| Crystal | Symmetry | Method | Result |
|---|---|---|---|
| Rb3Ba2NpSe6 | C2/m | r2SCAN+rVV10 | splitting between the top valence band and the next same-spin band 0.06 eV |
| K<sub>2</sub>CeInBr<sub>8</sub> | No. 10 | r2SCAN+U | splitting between the top valence band and the next same-spin band 1.00 eV; energy offset to the valence-band maximum of the other spin channel 1.01 eV |
| CoSnF6·6H2O | P-1 | r2SCAN+U+rVV10 | splitting between the top valence band and the next same-spin band 0.09 eV; energy offset to the valence-band maximum of the other spin channel 0.59 eV |
| KInPaCl<sub>6</sub> | No. 163 | r2SCAN+rVV10 | splitting between the top valence band and the next same-spin band 0.00 eV; energy offset to the valence-band maximum of the other spin channel 1.52 eV |
| C<sub>8</sub>H<sub>24</sub>MnN<sub>2</sub>Se<sub>10</sub>Sn<sub>4</sub> | No. 82 | r2SCAN+rVV10 | splitting between the top valence band and the next same-spin band 0.40 eV |
| PbIn2PuO8 | Cmmm | r2SCAN | splitting between the top valence band and the next same-spin band 0.58 eV |
| CaNiGe<sub>2</sub>O<sub>6</sub> | No. 14 | r2SCAN+U | splitting between the top valence band and the next same-spin band 0.19 eV |
| BaMn<sub>6</sub>O<sub>12</sub> | No. 12 | r2SCAN+U | splitting between the top valence band and the next same-spin band 0.00 eV |
| Fr<sub>2</sub>NaMoBr<sub>6</sub> | No. 225 | r2SCAN+U+rVV10 | splitting between the top valence band and the next same-spin band 0.10 eV |
| KLiMnBr4 | P21/m | r2SCAN+U+rVV10 | splitting between the top valence band and the next same-spin band 0.33 eV |
| BaLa<sub>3</sub>Cr<sub>3</sub>TiO<sub>12</sub> | No. 13 | r2SCAN+U | splitting between the top valence band and the next same-spin band 0.00 eV |
| CsPdP2O7 | C2 | r2SCAN | splitting between the top valence band and the next same-spin band 0.56 eV |
| PbMo<sub>3</sub>(BO<sub>3</sub>)<sub>4</sub> | No. 5 | r2SCAN+U | splitting between the top valence band and the next same-spin band 0.01 eV |
| Cu2MgV2O8 | C2/m | r2SCAN | splitting between the top valence band and the next same-spin band 0.13 eV |
| Cu<sub>3</sub>In<sub>3</sub>O<sub>8</sub> | No. 14 | r2SCAN | splitting between the top valence band and the next same-spin band 0.00 eV |
| monoclinic Cs3Sr2US6 | C2/m | r2SCAN+rVV10 | splitting between the top valence band and the next same-spin band 0.59 eV; energy offset to the valence-band maximum of the other spin channel 0.64 eV |
| CrCmS<sub>3</sub> | No. 62 | r2SCAN | splitting between the top valence band and the next same-spin band 0.00 eV |
| copper germanate | No. 2 | r2SCAN | splitting between the top valence band and the next same-spin band 0.01 eV |
| MnScCl<sub>5</sub> | No. 15 | r2SCAN+U+rVV10 | splitting between the top valence band and the next same-spin band 0.07 eV |
| Ca<sub>5</sub>MnP<sub>4</sub> | No. 8 | r2SCAN | splitting between the top valence band and the next same-spin band 0.04 eV |
| Ca<sub>2</sub>UN<sub>3</sub> | No. 71 | r2SCAN | splitting between the top valence band and the next same-spin band 0.90 eV |
| PuGeF<sub>6</sub> | No. 225 | r2SCAN | splitting between the top valence band and the next same-spin band 0.51 eV |
| TlCrO<sub>3</sub> | No. 62 | r2SCAN+U | splitting between the top valence band and the next same-spin band 0.04 eV |
| U<sub>3</sub>F<sub>12</sub>·H<sub>2</sub>O | No. 8 | r2SCAN+U | splitting between the top valence band and the next same-spin band 0.00 eV; energy offset to the valence-band maximum of the other spin channel 2.09 eV |